DFT results

formula	symmetry	theory	result
Mn₂Rh	Cmcm	DFT (r2SCAN)	mean atoms-in-molecules (AIM) charge on Mn 0.51 e; mean atoms-in-molecules (AIM) charge on Rh -1.01 e
Pb₆Bi₂Se₂S₇	R3̄m	r2SCAN+rVV10	Se 4p orbital occupancy per atom 4.5; occupied Se 4p band center relative to the valence band maximum -2.54 eV; S 3p orbital occupancy per atom 4.7; occupied S 3p band center relative to the valence band maximum -2.72 eV